Calculated properties

Cu2CdGeSe2Te2 [C2], Fe substituting for Ge, 1 in 4 by DFT (PBEsol) (remark: doubtful: the moment doesn't fit the electron count, so bands are partly filled on this k-mesh) => total spin moment ms of the cell 3.834 Bohr magnetons, largest atomic spin magnetic moment 3.037 Bohr magnetons
LiZrPdIn [F-43m], neutral Zr-on-Pd antisite, 32-atom cell by DFT (r2SCAN) (remark: doubtful: the moment doesn't fit the electron count, so bands are partly filled on this k-mesh) => total spin moment ms of the cell 3.486 Bohr magnetons, largest atomic spin magnetic moment 0.927 Bohr magnetons
γ-Ni₂SiO₄, W_Ni, x_W = 12.5% by DFT (r2SCAN) => total spin moment ms of the cell 16 Bohr magnetons
BaTiO₃ [C222₁, no. 20], Mo_Ti (site 1 of 2), substitution level 1/6 by DFT (PBEsol) (remark: doubtful: the cell isn't fully relaxed) => total spin moment ms of the cell 0.487 Bohr magnetons, largest atomic spin magnetic moment 0.205 Bohr magnetons
tungstenite (WS₂) [P6₃/mmc, no. 194], La_W, substitution level 1/8 by rev-vdW-DF2 (remark: doubtful: the moment doesn't fit the electron count, so bands are partly filled on this k-mesh) => total spin moment ms of the cell 1.824 Bohr magnetons, largest atomic spin magnetic moment 0.255 Bohr magnetons
Ba2ZrSnO6 [I4/mmm], F substituting for O, 1 in 18 by r²SCAN+D3(BJ) (remark: doubtful) => total spin moment ms of the cell 1 Bohr magnetons, largest atomic spin magnetic moment 0.180 Bohr magnetons
NbCrNi₁₄ [P4/mmm, no. 123], Nb_Ni⁰ (site 5 of 5), supercell of 32 atoms by DFT (r2SCAN) (remark: doubtful) => total spin moment ms of the cell 13.12 Bohr magnetons
AlSb, Au_Al, substitution level 1/27 by DFT (PBEsol) (remark: doubtful: the moment doesn't fit the electron count, so bands are partly filled on this k-mesh) => total spin moment ms of the cell 0.748 Bohr magnetons, largest atomic spin magnetic moment 0.078 Bohr magnetons
SrFeO6I [P312], neutral I interstitial, 27-atom cell by mTASK (remark: not the ground state) => total spin moment ms of the cell 14 Bohr magnetons, largest atomic spin magnetic moment 4.252 Bohr magnetons
Mg₅CrSi₆O₁₈ [Ima2, no. 46], well-separated dopants by DFT (r2SCAN) => total spin moment ms of the cell 8 Bohr magnetons, largest atomic spin magnetic moment 3.305 Bohr magnetons, energy change ΔE on forming the pair from isolated defects -0.025 eV
rhombohedral perovskite LaGaO₃, Hg_Ga, substitution level 1/6 by DFT (LDA) => total spin moment ms of the cell 1 Bohr magnetons, largest atomic spin magnetic moment 0.170 Bohr magnetons
Mg₃Sc₄Rh [P4/mmm, no. 123], Va_Sc⁰ (13-fold site), supercell of 32 atoms by DFT (r2SCAN) (remark: doubtful) => total spin moment ms of the cell 2.812 Bohr magnetons